crystal & space group & system & method & result \\
\hline
AlN (aluminum nitride) & P6$_{3}$mc & ordered substitutional alloy with Mn occupying 1/8 of the Al sites, WZ structure, P3m1 Al$_{7}$MnN$_{8}$ cell, charge state q = 0, (10$\bar{1}$0)[$\bar{1}$2$\bar{1}$0] shear loading, other σ$_{ij}$ = 0 & DFT-r2SCAN & true stress in shear at 1.4% strain 1.08 GPa; true stress in shear at 3.5% strain 2.88 GPa; true stress in shear at 7% strain 6.32 GPa; true stress in shear at 10.5% strain 9.51 GPa; true stress in shear at 14% strain 12.2 GPa; true stress in shear at 17.5% strain 14.0 GPa \\
Si (silicon) & Fd$\bar{3}$m & ordered substitutional alloy with C occupying 1/8 of the Si sites, Si$_{7}$C (P$\bar{4}$3m), uncharged cell, pure shear stress on (111) along [11$\bar{2}$], other stresses zero & DFT-r2SCAN & true stress in shear at 21% strain 8.28 GPa; true stress in shear at 24.5% strain 8.69 GPa; true stress in shear at 26.5% strain 8.78 GPa; true stress in shear at 28% strain 8.71 GPa; true stress in shear at 31.5% strain 8.37 GPa \\